Calculated properties

Calculations on thortveitite-type scandium disilicate (-1.2% biaxial strain in the (001) plane) with GGA-PBEsol yield a static dielectric constant of 10.

Calculations on CsK2ScP2O8 [P-3m1] (-2.4% uniaxial strain along [11-20]) with r²SCAN yield a static dielectric constant of 9.

With GGA-PBEsol, we obtain for LiTiPtAl [F-43m] a static dielectric constant of 29.

Calculations on ScLiS2 [P3m1] with GGA-PBEsol yield a static dielectric constant of 14.

With GGA-PBEsol, we obtain for monoclinic Ga2S3 [Cc] (at 2 GPa) a static dielectric constant of 11. When Ga2S3 (γ, F-43m) at ambient pressure is measured, the static permittivity is 7.5 (298 K, infrared reflectivity).

Calculations on magnesium metasilicate [R32] with GGA-PBEsol yield a static dielectric constant of 10. Experiment gives MgSiO3 (enstatite, Pbca) a static permittivity of 8 (typical rounded value, at MHz to GHz).

Calculations on LiICl2 [P6_3/mmc] with GGA-PBEsol (remark: doubtful) yield a static dielectric constant of 12.

Calculations on Ba4Zr3PbO12 [Im-3m] with GGA-PBEsol yield a static dielectric constant of 61.

With GGA-PBEsol, we obtain for ordered Cs0.5K1.5AuSb [Pm] (remark: doubtful) a static dielectric constant of 14.

Calculations on KPF6 [R-3] with r²SCAN (remark: doubtful: two programs disagree under PBEsol) yield a static dielectric constant of 5.

With GGA-PBEsol, we obtain for MgNa2SnSSe3 [Cm] (remark: doubtful) a static dielectric constant of 7.

Calculations on NaCaLaF6 [P3] (-1% biaxial strain in the (0001) plane) with r²SCAN yield a static dielectric constant of 9.

With GGA-PBEsol, we obtain for zinc metagermanate [Amm2] (+1.6% uniaxial strain along [010]) a static dielectric constant of 7.

With GGA-PBEsol, we obtain for potassium polonide [I4/mmm] a static dielectric constant of 6.

Calculations on Sr4Sb2O [I4mm] (+2% uniaxial strain along [001]) with r²SCAN yield a static dielectric constant of 19.

With r2SCAN+D3(BJ), we obtain for BiAlO2S [P4mm] a static dielectric constant of 27.

With GGA-PBEsol, we obtain for SrH2PbO2BrCl [Cm] a static dielectric constant of 14.

Calculations on BaTaBiO6 [P312] with r2SCAN+D3(BJ)-ATM yield a static dielectric constant of 15.

With r²SCAN, we obtain for CaLa2TiO6 [R3] (remark: doubtful) a static dielectric constant of 96.

Calculations on scheelite scandium vanadate (+0.75% biaxial strain in the (001) plane) with r²SCAN yield a static dielectric constant of 23.

Calculations on ordered Si0.5Ge1.5N2O [P1] with r²SCAN yield a static dielectric constant of 7.

With GGA-PBEsol, we obtain for K2SnTeO6 [R3] a static dielectric constant of 8.

With r2SCAN+D3(BJ)-ATM, we obtain for cadmium cyanamide [R-3m] (+1% biaxial strain in the (0001) plane, other dimensions held) a static dielectric constant of 11.

With r2SCAN+D3(BJ)-ATM, we obtain for calcium peroxide [C2/c] a static dielectric constant of 9.

Calculations on LiNa2AgI4 [I-42m] with r²SCAN yield a static dielectric constant of 5.

With GGA-PBEsol, we obtain for ordered Ga0.2Al0.8P [I-4] (+1% biaxial strain in the (110) plane) a static dielectric constant of 11.

Calculations on Li2BeSiSe4 [I-4] with r²SCAN yield a static dielectric constant of 7.

With r²SCAN, we obtain for Be3Zn3Te4Se2 [P1] a static dielectric constant of 9.

Calculations on Rb2AsOF5 [I4mm] (+1% biaxial strain in the (110) plane, other dimensions held) with r²SCAN yield a static dielectric constant of 5.

With r2SCAN+D3(BJ)-ATM, we obtain for SrCaSc4O8 [F-43m] a static dielectric constant of 17.

With r²SCAN, we obtain for CsAuSe3 [C2/c] a static dielectric constant of 9.

With r2SCAN+D3(BJ)-ATM, we obtain for ordered In0.5GaAl0.5O3 [R-3] (+0.75% biaxial strain in the (0001) plane) a static dielectric constant of 13.